Computed values

Calculations on the In(Si) defect in CoSi2 (cobalt disilicide) (space group No. 225) (Δμi ≤ 0 and vacancy E_f ≥ 0 as the only bounds on the rich limits, no limits from other compounds) with RPBE on r2SCAN geometries (remark: not checked against measurements; may not be converged with the cell's size) yield a heat of solution of bulk indium at the Co-rich limit of 1.48 eV and a heat of solution of bulk indium at the Si-rich limit of 2.10 eV.
With DD-PBE0 on HSE06 geometries, we obtain for the W(Hf)–Sr(Hf) pair in HfZrO4 (HZO) (space group No. 7) (polar orthorhombic phase, Hf and Zr in alternate (001) planes, charge -2, spin 1, about C1 symmetry, nucleus: Sr with 8 O at 2.26 to 3.02 Å, part of the defect, 3.71 Å from the atom with the most spin) an electric quadrupole coupling constant of strontium-87 of 45.1 MHz and a Voronoi spin population of the atom of 0.002 electrons.
With r²SCAN, we obtain for Cl on C's site in 3C-SiC (space group F-43m) (net spin 0 μB at charge +3 and 1 μB at charge +2) (remark: such barriers missed their lab check, and real ones can be far lower) a Marcus barrier for conduction-band electron capture by the +3 charge state of 0.72 eV, a classical thermal barrier for hole capture from the 1D configuration-coordinate model, starting charge state +2 of 1.18 eV and a ΔEb for h⁺ capture (Marcus), initial charge state +2 of 1.33 eV.
Calculations on one He atom in TiSi2O6 (amorphous) (at one cell's bottleneck, in a ring of 3 Ti, 3 Si and 6 O atoms, centred 2.26 Å from the nearest atom of the undisturbed glass, closest contact He to O 2.40 Å) with transition-state theory on r2SCAN+rVV10 (remark: not checked against measurements; a learned potential made the glass; uncertain by an order of magnitude or more; a real film may be far more permeable) yield a decimal logarithm of the permeability P (mol m⁻¹ s⁻¹ Pa⁻¹) of that simulation cell in the dilute-gas limit at 25 °C of -17.6, a decimal logarithm of the permeability P (mol m⁻¹ s⁻¹ Pa⁻¹) of that simulation cell in the dilute-gas limit at 200 °C of -15.9, a decimal logarithm of the permeability P (mol m⁻¹ s⁻¹ Pa⁻¹) of that simulation cell in the dilute-gas limit at 400 °C of -15.0 and a decimal logarithm of the permeability P (mol m⁻¹ s⁻¹ Pa⁻¹) of that simulation cell in the dilute-gas limit at 900 °C of -14.1.
With DD-PBE0 on HSE06 geometries, we obtain for Ga on Si's site next to interstitial K in alpha-quartz SiO2 (space group P3221) (charge +1, spin 1/2, about C1 symmetry, nucleus: O with 2 Si at 1.60 to 1.63 Å, 2.52 Å from the atom with the most spin) (remark: HSE06, which gave the structure, may spread the hole too far) a ¹⁷O A_iso of -17.2 MHz, a ¹⁷O dipolar hyperfine coupling T (A∥ = a_iso + 2T) of -9.22 MHz, a quadrupolar coupling constant χ of oxygen-17 of -5.21 MHz and a Voronoi spin population of the atom of 0.047 electrons.
With ωB97M-V/SMD//B3LYP-D4, we obtain for the aqueous oxidation of the Si-H bond of SiH2(NH2)-H (a cluster model of hydrogen-rich nitride or polysilazane) by peracetic acid (stepwise oxidation mechanism, 3 additional explicit waters, etchant concentration 1 mol/L) (remark: this method missed its lab check; probably overstates the barrier, as another protonated group would leave first) a gas-phase electronic energy component of the Gibbs free energy of activation at 25 °C of 21.2 kJ mol⁻¹, a continuum solvation correction ΔΔG_solv to the free-energy barrier at 25 °C of 44.2 kJ mol⁻¹, a ZPE correction to the activation free energy at 25 °C of -3.8 kJ mol⁻¹, a thermal correction to ΔH‡ at 25 °C (ZPE not included) of -3.8 kJ mol⁻¹ and a −TΔ‡S (25 °C) of 9.9 kJ mol⁻¹.
With rev-vdW-DF2//r2SCAN+rVV10, we obtain for the etch step I(g) → I (on its neighbour Si), with the surface's Si-Si (the named bond) parted, and Si-H formed (the first reaction of I• near the Si-Si dimer bond of (*Si)2(*SiH)SiI) on Si(100)-(2×1) slab fully H-capped at the dimers, one H per dimer atom (simulation cell with a 1.18 nm² cross-section parallel to the surface) (remark: r2SCAN+rVV10 missed its lab check on barriers; a barrierless path may exist; another bond may react more easily; semilocal DFT tends to lower or remove radicals' barriers; the etchant has already bound at the start; the saddle covers only part of the step; the saddle may be that of another motion) a transition-state energy relative to the final state, ETS − EFS of 0.27 eV.
Calculations on a Hf atom (in C4H12HfN2; bonded to 2 N, and to 3 O of the surface) of the adsorbed product of the step O-H* + O-Hf(NMe2)3* → (O)2Hf(NMe2)2* + HNMe2 (earlier: Hf(NMe2)4 binds at O-H and loses NMe2 as HNMe2) on amorphous InGaZnO4 with a surface OH density of 6.9 nm⁻² (coverage 0.86 × 10¹⁴ cm⁻²) with r2SCAN+rVV10 (remark: one small patch, and a learned potential made the glass; the surface is metastable, as it has a lower form; the product may have lower forms) yield a shortest Hf-N bond distance of 2.02 Å, a max. Hf-N bond distance of 2.75 Å, a shortest Hf(adsorbate)–O(surface) bond length of 1.95 Å, a longest Hf–O bond length to the surface of 2.03 Å and a height above the topmost non-hydrogen atom of the adsorbate-free surface of -0.6 Å.
Calculations on a free-standing ZrO2 slab (parent phase: polar orthorhombic Pca21, orientation: (011), cation layers: 8) (polar c axis, 3 O replaced with F (2 F per O) on each face of a 38 Å² surface cell) with one-shot HSE06 on r2SCAN+rVV10 orbitals and geometries (remark: not checked against measurements; the k-mesh can miss a band edge) yield an electron affinity from the bulk CBM at the positive polar surface of 4.12 eV and a depth of the bulk conduction band minimum below the vacuum level of the negative polar face of 4.48 eV.
Calculations on randomly distributed Zn_Ta substitutional defects in Ta (tantalum) (space group No. 229) (c = 12.0/100 per lattice site, no phonons, direction-averaged) with LDA + Kubo-Greenwood on PBEsol geometries yield a residual resistivity ρ0 of 55.6 μΩ cm and a concentration-normalised residual resistivity of the defects of 4.6 μΩ cm per % of sites.
Calculations on polar Pca2₁ Hf0.75Zr0.25O2 containing Ca on 3.12% of cation sites together with compensating O-site vacancies on 1.56% of O sites (zero pressure, one Hf23Zr8CaO63 SQS) with HSE06 (remark: not checked against measurements) yield a Hill-averaged bulk modulus of 212 GPa and a shear modulus (Voigt–Reuss–Hill average) of 109 GPa.
With HSE06, we obtain for the F(O)–F(O) pair in cubic yttrium oxide (charge -1, spin 1/2, about C1 symmetry, nucleus: F with 4 Y at 2.34 to 2.49 Å and 1 F at 2.49 Å, part of the defect, 2.34 Å from the atom with the most spin) (remark: in a test radical the isotropic part was over 25% off the all-electron value) a Fermi contact hyperfine constant for ¹⁹F of 6.77 MHz and an axial component b of the fluorine-19 hyperfine interaction (A∥ = a_iso + 2b) of 1.71 MHz.